Within PET-OMat-S (machine-learned potential), CdHgS2 [R3m, #160] (external pressure of 4.5 GPa) is found to have a lowest zone-center optical phonon frequency (negative if imaginary) of 21.15 cm⁻¹.
Within r²SCAN, Nb2Cu [I4/mcm, #140] is found to have a ρλ product along [001] of 15.65 10⁻¹⁶ Ω m².
Within HSE, TlCu2InCl6 [R-3, #148] (external pressure of 4 GPa) (remark: without LO-TO splitting) is found to have a maximum zone-center phonon frequency (no LO-TO splitting) of 314 cm⁻¹.
Within r2SCAN0+SOC, Sr4BaO5 [I4/mmm, #139] is found to have a computed band-gap energy of 4.52 eV.
WInAl2 [I4/mmm] was studied in MACE-MPA-0 (machine-learned potential) (remark: without LO-TO splitting), where its maximum zone-center phonon frequency (no LO-TO splitting) equals 244 cm⁻¹.
LaSeO3F [P-1, #2] was studied in GGA-PBEsol, where its one-third of the trace of the high-frequency dielectric tensor equals 2.995 and its zero-frequency electronic refractive index (directional average) equals 1.730.
L12 NiAu3 [Pm-3m] was studied in HSE12s (remark: without LO-TO splitting), where its maximum zone-center phonon frequency (no LO-TO splitting) equals 167 cm⁻¹.
Within HISS+SOC, Ta2GaB [P63/mmc] is found to have a computed band-gap energy of 0.00 eV.